Simulation summary

compound, symmetry, system, method, V/N [Å³ per atom]
Co2IrNi3Ga2, P-4m2, -0.75% biaxial strain in the (001) plane, r²SCAN, 12
MgAl2SiO6, "R-3, No. 148", -, PBEsol, 9
ordered Sr5N2Se0.5S1.5, "P1, No. 1", -, HSE06, 25
NiIn5, I4/mcm, +0.75% biaxial strain in the (001) plane, PET-OMat-S (machine-learned potential), 23